Q: What does r²SCAN give for a (100) slab of Sc4Sb3 [I-43d, No. 220]?
A: The r²SCAN adsorption energy E_ads of molecularly adsorbed NH3 is -1.35 eV.

Q: What does r²SCAN give for a (001) slab of Sc2NbN3 [I4/mmm, No. 139]?
A: The r²SCAN adsorption energy E_ads of molecularly adsorbed NH3 is -0.66 eV.

Task: estimate the r²SCAN result for a (001) slab of Ti8N5 [P-4m2, No. 115].
Answer: r²SCAN adsorption energy E_ads of molecularly adsorbed NH3 -0.83 eV

Q: What does r²SCAN give for the (001) surface of Y5NiS4 [I4/m]?
A: The r²SCAN adsorption energy E_ads of molecularly adsorbed NH3 is -0.95 eV.

Task: estimate the r²SCAN result for a (001) slab of TiNb4C4 [I4/m, No. 87].
Answer: r²SCAN adsorption energy E_ads of molecularly adsorbed NH3 -0.96 eV

Q: What does r²SCAN give for a (111) slab of AuCu3-type ScIn3?
A: The r²SCAN adsorption energy E_ads of molecularly adsorbed NH3 is -0.94 eV.

Task: estimate the r²SCAN result for the (110) surface of Sc2ZrN3 [I4/mmm].
Answer: r²SCAN adsorption energy E_ads of molecularly adsorbed NH3 -0.73 eV

Q: What does r²SCAN give for a (100) slab of AgAsS [Pnma, No. 62]?
A: The r²SCAN adsorption energy E_ads of molecularly adsorbed NH3 is -0.63 eV.

Task: estimate the r²SCAN result for a (201) slab of Tb4PTe3 [Cmmm, No. 65].
Answer: r²SCAN adsorption energy E_ads of molecularly adsorbed NH3 -1.00 eV

Q: What does r²SCAN give for a (10-14) slab of ZrNbC2 [R-3m, No. 166]?
A: The r²SCAN adsorption energy E_ads of molecularly adsorbed NH3 is -0.84 eV.

Q: What does r²SCAN give for the (10-14) surface of Sc2AsS [R-3m]?
A: The r²SCAN adsorption energy E_ads of molecularly adsorbed NH3 is -0.94 eV.

Q: What does r²SCAN give for the (001) surface of Nd5AsS4 [I4/m]?
A: The r²SCAN adsorption energy E_ads of molecularly adsorbed NH3 is -0.79 eV.

Task: estimate the r²SCAN result for the (112) surface of Zr2Co2Ga [Immm].
Answer: r²SCAN adsorption energy E_ads of molecularly adsorbed NH3 -1.19 eV

Task: estimate the r²SCAN result for a (20-1) slab of Y3FeGe3 [C2/m, No. 12].
Answer: r²SCAN adsorption energy E_ads of molecularly adsorbed NH3 -0.99 eV

Q: What does r²SCAN give for the (111) surface of Ni [Fm-3m]?
A: The r²SCAN adsorption energy E_ads of molecularly adsorbed NH3 is -0.60 eV.

Task: estimate the r²SCAN result for a (001) slab of ErTl7 [P4/mmm, No. 123].
Answer: r²SCAN adsorption energy E_ads of molecularly adsorbed NH3 -0.16 eV

Task: estimate the r²SCAN result for a (100) slab of NaCo2Si3 [Cmcm, No. 63].
Answer: r²SCAN adsorption energy E_ads of molecularly adsorbed NH3 -0.92 eV

Q: What does r²SCAN give for a (001) slab of ThAsS [P4/nmm, No. 129]?
A: The r²SCAN adsorption energy E_ads of molecularly adsorbed NH3 is -0.86 eV.

Task: estimate the r²SCAN result for a (110) slab of FeCo4Al3 [P4/mmm, No. 123].
Answer: r²SCAN adsorption energy E_ads of molecularly adsorbed NH3 -0.78 eV

Task: estimate the r²SCAN result for a (010) slab of HoNiGe3 [Cmmm, No. 65].
Answer: r²SCAN adsorption energy E_ads of molecularly adsorbed NH3 -1.00 eV